Computed values

We ran vdW-DF3-opt1 on a (110)-oriented SrLa₄Se₅ surface [I4/mmm] (t_film = 12.1 Å) (remark: doubtful: it includes the strain energy of another functional's geometry) and found that its surface energy is 0.69 J/m2. When the (110) surface of MgSn2 [C2/m] (12.3 Å film) is calculated with MACE-MPA-0 (machine-learned potential), the surface energy is 0.42 J/m2. When a (110)-oriented NbW₂Mo surface [Fm3̄m] (t_film = 11.2 Å) is calculated with PBEsol, the surface energy is 3.25 J/m2. When a (101̄1)-oriented Li₂CaAg₂As₂ surface [R3̄m] (t_film = 7.5 Å) is calculated with HISS (remark: doubtful: it includes the strain energy of another functional's geometry), the surface energy is 0.76 J/m2. We ran PET-OMAD-S (machine-learned potential) on the (101) surface of Mg5Zn4Al4 [I4/m] (11.3 Å film) and found that its surface energy is 0.90 J/m2. When a (101)-oriented Sc₂TiZn₃ surface [P4/mmm] (t_film = 12.3 Å) is calculated with r²SCAN, the surface energy is 1.83 J/m2. We ran LDA on a (111)-oriented tungsten dioxide surface [Fm3̄m] (t_film = 14.1 Å) (remark: doubtful: it includes the strain energy of another functional's geometry) and found that its surface energy is 1.38 J/m2. We ran HISS on a (010)-oriented Pb₆Se₅Te surface [C2/m] (t_film = 13.1 Å) (remark: doubtful: it includes the strain energy of another functional's geometry) and found that its surface energy is 0.30 J/m2.